First-principles data

Al2Se4Sr in #66
functional: r2SCAN+rVV10
1D u_rms(Sr) at 0 K: 0.048 angstrom
1D u_rms(Al) at 0 K: 0.052 angstrom
1D u_rms(Se) at 0 K: 0.045 angstrom